Calculated properties

According to r²SCAN, Sc2GaO4 (Pc) has a ρ_calc of 4.19 g/cm³, an energy above the convex hull of competing phases of 61 meV atom⁻¹ and a cohesive energy per atom of 6.38 eV/atom.

At the r²SCAN level, a (101)-oriented K4PbO4 surface (P-1) shows an ionization potential of 3.60 eV.

At the r2SCAN+U level, Li11FeCr2Ti4O18 (C2/m) shows a ρ_calc of 3.72 g/cm³ and an energy above the convex hull of competing phases of 19 meV atom⁻¹.

At the the learned potential PET-OMATPES, at its own relaxed structure and not DFT's level, BaFe2TiO6 (Pnma) shows a mean atomic volume of the MLFF-optimized structure of 12.84 Å^3/atom, a MLIP formation energy (MLIP-relaxed structures) of -2.398 eV/atom and a MLIP energy above competing phases (MLIP-relaxed structures) of 78 meV atom⁻¹.